DFT results

Formula & Space group & System & Functional & Remark & Result \\
\hline
HfRu2Al & R-3m & - & PBEsol & - & density of states within about 0.4 eV of the Fermi level 0.806 states/eV per atom; highest zone-centre vibration of the computed cell 292.3 cm⁻¹ \\
Ba2CuAgCd2S5 & Cm & - & PBEsol & - & hole mass (harmonic mean over directions) 0.722 m_e; shear modulus (Hill average) 20.88 GPa; Young's modulus (Hill average) 54.64 GPa; highest zone-centre vibration of the computed cell 300.1 cm⁻¹; energy of mixing from Ba2Cu2Cd2S5 and Ba2Ag2Cd2S5 in the C2/m structure 1.030 meV/atom; Poisson's ratio (Hill average) 0.308 \\
CoSn & P21/m & - & AM05 & - & density of states within about 0.2 eV of the Fermi level 1.030 states/eV per atom; mean Fermi velocity 2.437 10⁵ m/s \\
HfZrCo2Zn & Imm2 & ε_[010] = +2.25%, uniaxial & r2SCAN & - & density of states within about 0.2 eV of the Fermi level 0.863 states/eV per atom; energy relative to the unstrained cell 4.857 meV/atom; uniaxial stress, positive in tension 4.250 GPa \\
TiWIr6 & P4/mmm & - & r2SCAN & - & density 20.00 g/cm³; mean distance to the nearest neighbour 2.717 Å; lattice constant a 5.456 Å; lattice constant c 3.862 Å; mean distance from the Ti site to its 12 nearest neighbours 2.736 Å \\
CuC4N3 & Ima2 & - & LDA & - & calculated band gap 2.68 eV \\
MgV2S6 & C2/m & -1.5% biaxial strain in the (001) plane & r2SCAN & doubtful & mean electronic relative permittivity 9.246; long-wavelength refractive index (mean over directions) 3.041 \\
LaYMn2Os2P4 & C222 & - & rev-vdW-DF2 & doubtful: it includes the strain energy of another functional's geometry & energy of formation -0.85 eV/atom \\
BaIrRhO6 & P312 & ε_[0001] = -0.5%, uniaxial & r2SCAN & - & lattice constant a 5.278 Å; lattice constant c 5.538 Å; density 6.567 g/cm³; mean distance to the nearest neighbour 2.016 Å; shortest distance from Ir to its first shell of neighbours 1.928 Å; longest distance from Ir to its first shell of neighbours 1.928 Å \\
Be3ZnSeTe3 & Pm & -2% biaxial strain in the (100) plane & HSE06 & - & longest distance from Se to its first shell of neighbours 2.427 Å; strain normal to the (100) plane 0.971 % \\
Zn4SSe2Te & C2/m & - & r2SCAN & - & lowest optical phonon at the zone centre (negative if imaginary) -67.12 cm⁻¹ \\
BaPb2O3 & Imma & - & HLE16 & - & mean electron mass 1.12 m_e \\
Co2NiAl3 & P4/mmm & - & EAM (force field) & - & lowest optical phonon at the zone centre (negative if imaginary) 124.5 cm⁻¹ \\
ScAu2Sn & P4/mmm & - & AM05 & - & density of states within about 0.2 eV of the Fermi level 0.528 states/eV per atom; mean Fermi velocity 6.725 10⁵ m/s \\
wurtzite InP & P63mc & +1.5% shear strain between [11-20] and [0001] & PBEsol & - & lowest optical phonon at the zone centre (negative if imaginary) 50.20 cm⁻¹ \\
ordered ZnS0.5Se0.5 & I-42d & +0.5% isotropic strain within the (110) plane & Stillinger-Weber (force field) & without LO-TO splitting & top optical phonon 441 cm-1 \\